Fe₆Sn₂B [No. 189] by r2SCAN => density 8.12 g/cm³, energy above competing phases 171 meV/atom, cohesive energy 4.43 eV/atom, states at Fermi level 0.40 per eV per atom
B2AsP [P-4m2], (001) surface by r2SCAN (remark: may be polar) => surface energy 1.9 J/m²